DFT results

crystal, symmetry, functional, magnetization M [Bohr magnetons per atom]
Ta2Zn3Al, R-3m, DFT (r2SCAN), 0.00